Task: estimate the PBEsol result for Cd2 Pb2 Sn1 Te5 [R3m, rhombohedral] (+1.5% biaxial strain in the (0001) plane).
Answer: total energy per atom referenced to zero strain 2.617 meV per atom and average in-plane stress (tensile positive) 0.967 GPa

Task: estimate the SevenNet-0 (machine-learned potential) result for Co5 Pd1 [R32, rhombohedral] (-3% uniaxial strain along [1-100], other dimensions held).
Answer: total energy per atom referenced to zero strain 8.195 meV per atom and uniaxial stress (tension positive) -7.718 GPa

Q: What does PBE+D3(BJ) give for Pt1 S4 Zr1 [C2/m, monoclinic] (-0.75% biaxial strain in the (100) plane)?
A: The total energy per atom referenced to zero strain is 1.057 meV per atom and the average in-plane stress (tensile positive) is -1.064 GPa.

Task: estimate the PET-OMat-S (machine-learned potential) result for RbFeMo$_2$O$_8$ (rubidium iron molybdate) [P$\bar{3}$m1, trigonal] (-1.5% uniaxial strain along [1-100]) (remark: doubtful: it relaxed to a cell whose proportions differ from the given one's by over 8%).
Answer: total energy per atom referenced to zero strain -0.181 meV per atom and uniaxial stress (tension positive) 0.631 GPa

Task: estimate the PBEsol result for Al1 Ru5 Ta2 Ti2 [Amm2, orthorhombic] (-1% uniaxial strain along [001]).
Answer: total energy per atom referenced to zero strain 1.380 meV per atom and uniaxial stress (tension positive) -2.853 GPa

Q: What does EAM (force field) give for Co5 Ni1 Ti4 [P4/mmm, tetragonal] (+1.6% uniaxial strain along [100])?
A: The total energy per atom referenced to zero strain is 0.278 meV per atom and the uniaxial stress (tension positive) is 0.379 GPa.

Task: estimate the PET-OMAD-S (machine-learned potential) result for Co1 Mo1 Ni1 Si6 [I4mm, tetragonal] (+3% biaxial strain in the (001) plane).
Answer: total energy per atom referenced to zero strain 14.64 meV per atom and average in-plane stress (tensile positive) 5.527 GPa

Q: What does GFN1-xTB (tight binding) give for TiO$_2$ (titanium(IV) oxide) [P3$_1$21, trigonal] (-1% uniaxial strain along [0001])?
A: The total energy per atom referenced to zero strain is 0.237 meV per atom and the uniaxial stress (tension positive) is -0.432 GPa.

Q: What does PET-OMat-S (machine-learned potential) give for orthorhombic magnesium silicon nitride (-1.2% uniaxial strain along [010])?
A: The total energy per atom referenced to zero strain is 1.058 meV per atom and the uniaxial stress (tension positive) is -2.643 GPa.

Q: What does PBEsol give for O8 P1 V1 Y2 [I$\bar{4}$m2, tetragonal] (-1% biaxial strain in the (001) plane)?
A: The total energy per atom referenced to zero strain is 2.253 meV per atom and the average in-plane stress (tensile positive) is -2.593 GPa.

Task: estimate the MACE-MPA-0 (machine-learned potential) result for Bi1 Fe2 O6 Ti1 [R3, rhombohedral] (+2% biaxial strain in the (0001) plane, other dimensions held).
Answer: total energy per atom referenced to zero strain 9.961 meV per atom and average in-plane stress (tensile positive) 6.514 GPa

Q: What does PBEsol give for InGa2AlSe6 [R3] (+2.4% biaxial strain in the (0001) plane, other dimensions held)?
A: The total energy per atom referenced to zero strain is 13.28 meV per atom and the average in-plane stress (tensile positive) is 3.902 GPa.